Computed values

r2SCAN+rVV10 with HSE06 band edges run on diarsenic triselenide (As2Se3) (space group #12), substitutional gold impurity at the arsenic site, 4i Wyckoff site, 3 Se neighbours, mean distance 2.47 Å (remark: a lower state may be missing; a charge may not be stable; this method missed its lab check) finished: highest stable charge state = 2 e
HSE06 run on trigonal Te (space group P3121), interstitial Mn (remark: a lower state may be missing; a further charge may be stable; this method missed its lab check) finished: highest stable charge state = 2 e, lowest value of q among the stable charge states = 0.00 e
DD-RSH-CAM run on YAG (Y3Al5O12) (space group Ia-3d), Ca on Al's site, on the 16a site with 6 O neighbours at a mean 1.92 Å (remark: this method missed its lab check) finished: highest stable charge state = 1 e, lowest value of q among the stable charge states = -1 e
HSE06 run on BiSbTe3 (space group #10), substitutional vanadium impurity at the antimony site, ordered phase of the alloy (remark: a further charge may be stable; this method missed its lab check) finished: highest stable charge state = 0.00 e, lowest value of q among the stable charge states = -1 e
r2SCAN+rVV10 with HSE06 band edges run on Mg3CdTe4 (space group #215), substitutional bismuth impurity at the magnesium site, ordered phase of the alloy finished: highest stable charge state = 1 e, lowest value of q among the stable charge states = -1 e
DD-RSH-CAM run on MgZn3Se4 (space group #215), nickel interstitial, ordered phase of the alloy (remark: a lower state may be missing; a further charge may be stable; this method missed its lab check) finished: highest stable charge state = 2 e, lowest value of q among the stable charge states = 0.00 e
r2SCAN with HSE06 band edges run on GaAl3P4 (space group P-43m), Zr on Al's site, an ordered alloy (remark: a further charge may be stable; this method missed its lab check) finished: highest stable charge state = 1 e, lowest value of q among the stable charge states = 0.00 e
r2SCAN+rVV10 with HSE06 band edges run on GaAlSb2 (space group P-4m2), P on Al's site, an ordered alloy finished: highest stable charge state = 2 e, lowest value of q among the stable charge states = 0.00 e
DD-RSH-CAM run on In3AlAs4 (space group #215), substitutional vanadium impurity at the aluminum site, ordered phase of the alloy (remark: this method missed its lab check) finished: highest stable charge state = 0.00 e, lowest value of q among the stable charge states = -1 e
DD-RSH-CAM run on wurtzite CdS (space group P63mc), Pd on Cd's site finished: highest stable charge state = 1 e, lowest value of q among the stable charge states = -1 e
HSE06 run on MgZn7Se8 (space group #216), substitutional gadolinium impurity at the magnesium site, ordered phase of the alloy (remark: this method missed its lab check) finished: highest stable charge state = 1 e, lowest value of q among the stable charge states = 0.00 e
DD-RSH-CAM run on cubic boron monoarsenide (space group #216), argon interstitial (remark: the carriers may be the host's own; a lower state may be missing; this method missed its lab check) finished: highest stable charge state = 1 e, lowest value of q among the stable charge states = 0.00 e
r2SCAN+rVV10 with HSE06 band edges run on galena (PbS) (space group Fm-3m), Gd on Pb's site (remark: a further charge may be stable; this method missed its lab check) finished: highest stable charge state = 1 e, lowest value of q among the stable charge states = 0.00 e
HSE06 run on alpha-gallium sesquioxide (space group #167), substitutional vanadium impurity at the gallium site (remark: this method missed its lab check) finished: highest stable charge state = 2 e
DD-RSH-CAM run on MgZnO2 (space group #26), substitutional beryllium impurity at the zinc site, ordered phase of the alloy finished: highest stable charge state = 2 e, lowest value of q among the stable charge states = 0.00 e
DD-RSH-CAM run on luzonite Ga3AlAs4, substitutional lithium impurity at the gallium site, ordered phase of the alloy finished: highest stable charge state = 0.00 e, lowest value of q among the stable charge states = -2 e
HSE06 run on Al8SbAs7 (space group #216), substitutional titanium impurity at the aluminum site, ordered alloy, 16e Wyckoff site, 4-fold As coordination, average bond length 2.48 Å (remark: this method missed its lab check) finished: highest stable charge state = 1 e, lowest value of q among the stable charge states = -1 e
HSE06 run on rhombohedral lanthanum aluminium oxide (space group #167), substitutional ruthenium impurity at the lanthanum site (remark: a further charge may be stable) finished: highest stable charge state = 3 e, lowest value of q among the stable charge states = -3 e
HSE06 run on HfZrO4 (space group P21), Zn on Zr's site, an ordered alloy (remark: a further charge may be stable) finished: highest stable charge state = 0.00 e, lowest value of q among the stable charge states = -2 e
DD-RSH-CAM run on ScAl7N8 (space group #8), substitutional lead impurity at the aluminum site, chemically ordered alloy, 2a site, 4 N neighbors, mean bond length 1.91 Å (remark: this method missed its lab check) finished: highest stable charge state = 1 e
r2SCAN with HSE06 band edges run on t-zirconium(IV) oxide, substitutional erbium impurity at the zirconium site (remark: this method missed its lab check) finished: highest stable charge state = 1 e, lowest value of q among the stable charge states = -1 e
HSE06 run on tetragonal barium metatitanate (space group #99), substitutional magnesium impurity at the barium site (remark: the perfect host is probably unstable at 0 K; the carriers may be the host's own; a charge may not be stable; a further charge may be stable) finished: highest stable charge state = 2 e
HSE06 run on Ge4Se3S (space group #2), substitutional silver impurity at the germanium site, ordered alloy, Wyckoff position 2i with 1 S and 2 Se neighbors at an average distance of 2.53 Å (remark: a further charge may be stable) finished: highest stable charge state = 0.00 e, lowest value of q among the stable charge states = -1 e
HSE06 run on MgZnSe2 (space group #115), substitutional tantalum impurity at the magnesium site, ordered phase of the alloy finished: highest stable charge state = 3 e, lowest value of q among the stable charge states = 0.00 e
r2SCAN+rVV10 with HSE06 band edges run on rhombohedral Bi2Te3 (space group R-3m), interstitial Ru (remark: a lower state may be missing; a charge may not be stable; this method missed its lab check) finished: highest stable charge state = 3 e, lowest value of q among the stable charge states = -2 e
HSE06 run on As substitutional at the W site of freestanding single-layer 2H-WS2 finished: most positive stable charge state = 1 e, smallest stable q (signed) = -1 e
DD-RSH-CAM run on α-diarsenic tritelluride (space group #12), palladium interstitial (remark: a lower state may be missing; a further charge may be stable; a charge may not be stable; this method missed its lab check) finished: highest stable charge state = 1 e, lowest value of q among the stable charge states = 0.00 e
DD-RSH-CAM run on InAl3As4 (space group #215), substitutional tin impurity at the indium site, ordered phase of the alloy (remark: this method missed its lab check) finished: highest stable charge state = 1 e
r2SCAN with HSE06 band edges run on zinc-blende BP (space group F-43m), interstitial Pt (remark: a lower state may be missing; a further charge may be stable; a charge may not be stable) finished: highest stable charge state = 2 e
HSE06 run on rhombohedral dibismuth triselenide, aluminum interstitial (remark: a further charge may be stable; a lower state may be missing; this method missed its lab check) finished: highest stable charge state = 3 e, lowest value of q among the stable charge states = 0.00 e
HSE06 run on C-type scandium sesquioxide, substitutional cerium impurity at the scandium site, lattice site of multiplicity 8 and Wyckoff letter a, bonded to 6 O, bond lengths averaging 2.12 Å (remark: not checked against measurements) finished: highest stable charge state = 1 e, lowest value of q among the stable charge states = 0.00 e
r2SCAN with HSE06 band edges run on Aurivillius-phase strontium bismuth tantalum oxide (space group #36), manganese interstitial (remark: a lower state may be missing; the carriers may be the host's own; a charge may not be stable; a further charge may be stable) finished: highest stable charge state = 7 e